[SevenNet-0 (machine-learned potential)] Nb₂CGe MAX phase (P6₃/mmc, hexagonal): volume = 14.6 Å³ per atom